HSE06@PBE gives Sr2SnS4 (#40) a calculated band gap Eg of 3.56 eV.
PBE predicts that WS2 (#194) (+3.6% biaxial strain in the (0001) plane) has a calculated band gap Eg of 0.55 eV. Measurements on unstrained WS2 (P63/mmc) find a band gap of 1.35 eV (indirect, bulk).